First-principles data

- delafossite copper indium oxide [R3̄m, rhombohedral], Ti_Cu defect, 1/7 substitution: r2SCAN meta-GGA cell parameter a 3.308 Å, unit-cell edge length c 17.54 Å, average nearest-neighbor distance at the 2-coordinate dopant site 1.929 Å, atomic volume change ΔΩ/Ω0 1.325 %
- tetragonal Ta₂CrB₂ [P4/mbm, tetragonal], Mn_Cr defect, 1/6 substitution: r2SCAN meta-GGA cell parameter a 5.902 Å, unit-cell edge length c 3.229 Å, average nearest-neighbor distance at the 4-coordinate dopant site 2.386 Å, atomic volume change ΔΩ/Ω0 -0.288 %
- tetragonal TiAu₄Zn₃ [P4/mmm, tetragonal]: r2SCAN meta-GGA cell parameter a 4.508 Å, unit-cell edge length c 6.299 Å
- cubic TiRhCuSn [F4̄3m, cubic], Zr_Ti defect, 1/8 substitution: r2SCAN meta-GGA cell parameter a 6.286 Å, average nearest-neighbor distance at the 8-coordinate dopant site 2.797 Å, atomic volume change ΔΩ/Ω0 1.207 %